DFT results

With WC, we obtain for rock salt AsPr a DOS near EF (about ±0.2 eV) of 6.160 states/eV per atom, a mean carrier speed at the Fermi energy of 0.349 10⁵ m/s, a degree of spin polarisation around EF of 98.34 % and a maximum local spin moment of 1.914 μ_B. Calculations on Co2HfSi2 (I4/mmm, #139) with rSCAN yield a DOS near EF (about ±0.2 eV) of 0.457 states/eV per atom.